formula & space group & case & functional & computed band gap [eV] \\
\hline
La2Pd2Sn & P4/mbm & (100) surface, 3.9 Å film & HSE06 & 0.00 \\